First-principles data

[PET-OMat-S (machine-learned potential)] Si5P6O25 (R-3, #148), +3.6% biaxial strain in the (0001) plane: elastic strain energy = 13.00 meV/atom, mean in-plane stress σ_∥ (positive = tensile) = 4.813 GPa
[PET-OMat-S (machine-learned potential)] ordered Sn0.125Si0.375Ge0.5 (Cm, #8), +1.5% biaxial strain in the (100) plane: elastic strain energy = 4.812 meV/atom, mean in-plane stress σ_∥ (positive = tensile) = 2.129 GPa
[DFT (PBE)] Ga2CS (P3m1), +3% biaxial strain in the (0001) plane: elastic strain energy = 20.96 meV/atom, mean in-plane stress σ_∥ (positive = tensile) = 6.442 GPa
[GFN1-xTB (tight binding)] Ti6ZrN7 (C2/m, #12), -0.8% biaxial strain in the (001) plane: elastic strain energy = 1.181 meV/atom, mean in-plane stress σ_∥ (positive = tensile) = -3.475 GPa
[DFT (PBE)] Cd7S5Se2 (R3m, #160), -4.5% biaxial strain in the (0001) plane: elastic strain energy = 31.80 meV/atom, mean in-plane stress σ_∥ (positive = tensile) = -4.241 GPa
[GFN1-xTB (tight binding)] Al3P2As (P3m1, #156), +2.25% shear strain between [1-100] and [11-20]: elastic strain energy = 1.299 meV/atom, shear stress component = 0.862 GPa
[DFT (PBE)] PbIn2P2 (Cmcm, #63), +1.6% uniaxial strain along [100]: elastic strain energy = 2.175 meV/atom, applied uniaxial stress (σ > 0 for tension) = 1.592 GPa
[PET-OMat-S (machine-learned potential)] Fe4TiLaSi4 (C2/m, #12), +3% uniaxial strain along [010]: elastic strain energy = 6.378 meV/atom, applied uniaxial stress (σ > 0 for tension) = 4.767 GPa